Within DFT-r2SCAN, an O atom (bonded to 1 Ga and 2 Zn; 3.85 Å from the defect) at an O vacancy (charge +2; the missing O was bonded to 1 Ga and 2 Zn; nearest metals Ga at 2.5 Å, Zn at 2.8 Å, Zn at 2.9 Å, In at 3.0 Å and Ga at 3.7 Å) in InGaZnO$_4$ in a low-density amorphous state at 4.75 g/cm³ (remark: such values missed their lab check; a learned potential made the glass) is found to have a nuclear quadrupole coupling constant C_Q of ¹⁷O of 4.46 MHz and an electric field gradient asymmetry parameter of 0.85.